formula	symmetry	functional	shear modulus μ [GPa]	modulus of elasticity [GPa]
LiMnO4V	Cmcm, #63	r2SCAN+U	48	125
CuGa2Te4	I-42m, #121	r2SCAN	17	43
CaRh4Ge6	I-42m	PBEsol	65	168
Os2U	P63/mmc, #194	r2SCAN	29	83